DFT results

Within r2SCAN meta-GGA, tetragonal Zr2C [P4_2/mnm] is found to have a bulk elastic modulus of 162 GPa.